Simulation summary

CaCoGa6 [P4/mmm] was studied in r2SCAN meta-GGA, where its closest Ga–Ga contact distance equals 2.43 Å, its minimum Co–Ga interatomic distance equals 2.45 Å and its minimum Ca–Ga interatomic distance equals 3.15 Å.

Within r2SCAN meta-GGA, orthorhombic Y3Ru2Ge7 [Cmmm, no. 65] is found to have a V/N of 19.5 Å³ per atom.

Within r2SCAN meta-GGA, tetragonal Ca2Pt3AgSi4 [P-4m2, no. 115] is found to have a bare intraband plasma frequency ħω_p of 4.86 eV, a smallest principal value of unscreened ħω_p of 2.88 eV, a lowest plasmon energy ħω_pl of 16.58 eV, a Q_LSP (−ε′/ε″) at 633 nm of 0.87, a total solar absorptance of an opaque surface of 34 % and a visible transmittance T_vis at a film thickness of 10 nm of 40 %.

orthorhombic SrIrAl2 [Cmcm, no. 63] was studied in r2SCAN meta-GGA, where its V/N equals 22.2 Å³ per atom.

triclinic C6H7NO2 [P-1, no. 2] was studied in r2SCAN+rVV10, where its principal EFG component Vzz at the N site equals -8.28 ×10²¹ V/m², its N quadrupolar asymmetry parameter ηQ equals 0.24, its N quadrupolar coupling constant CQ (absolute value) equals 4.09 MHz and its max. NQR freq. (N) equals 3.32 MHz.

Within r2SCAN+rVV10, SrPu4S8 [C2/m] is found to have a net magnetization of 1.38 Bohr magnetons per atom.

Within HSE06 hybrid DFT, monoclinic AlCrTe4 [P2/m, no. 10] is found to have a calculated band gap Eg of 0.00 eV.

tetragonal Cs9InO4 [I4/mcm, no. 140] was studied in r2SCAN+rVV10, where its 5p orbital population per Cs atom (occupied states) equals 5.9, its occupied Cs 5p band centre relative to EF equals -10.55 eV, its 5s orbital population per In atom (occupied states) equals 0.6, its occupied In 5s band centre relative to EF equals -5.77 eV, its 5p orbital population per In atom (occupied states) equals 0.9 and its occupied In 5p band centre relative to EF equals -4.05 eV.

trigonal Cs3BaCd2Cl9 [P-3m1, no. 164] was studied in r2SCAN+rVV10, where its hole effective mass in the ab plane equals 1.1 m_e and its effective hole mass along the crystallographic c axis equals 1.2 m_e.

monoclinic Bi2Mo3O12 [C2/c, no. 15] was studied in r2SCAN meta-GGA, where its me* at 7° from a equals 2.8 m_e, its electron effective mass at 7° from the normal to the ab plane equals 2.9 m_e and its electron m* (∥ b) equals 7.9 m_e.

tetragonal SrFeNiP2 [I-4m2, no. 119] was studied in r2SCAN meta-GGA, where its average Bader volume of Sr equals 18.3 Å^3, its average Bader volume of Fe equals 11.6 Å^3, its average Bader volume of Ni equals 12.4 Å^3 and its average Bader volume of P equals 21.8 Å^3.

Within r2SCAN+rVV10, triclinic C4H10CaN8O6 [P-1, no. 2] is found to have a minimum O–H interatomic distance of 0.97 Å, a minimum C–H interatomic distance of 1.08 Å, a minimum C–O interatomic distance of 1.25 Å, a closest N–N contact distance of 1.25 Å, a minimum C–N interatomic distance of 1.30 Å and a minimum Ca–O interatomic distance of 2.39 Å.